DFT results

We ran r²SCAN ΔSCF on r²SCAN+rVV10 geometries on a surface Mo atom (bonded to 10 Mo, and to 2 C and Mo of the adsorbate; 0.1 Å above the adsorbate-free surface's top heavy atom) beside intact adsorbed Mo(CO)6 on pristine molybdenum (110) substrate (adsorbed at an areal density of 0.89/nm²) (remark: its lab check passed, but had no case like this; partly dissociated, with a bond stretched by over 18%) and found that its Mo 3d5/2 binding energy (referenced to the Fermi level, calibrated to one measured line) is 227.93 eV, its ΔE_B(Mo 3d5/2) relative to the substrate line is 0.04 eV, its Mo 3d5/2 CLS in the initial-state approximation, relative to the substrate peak is 0.10 eV and its Mo 3d5/2 final-state shift vs. the substrate line is -0.06 eV.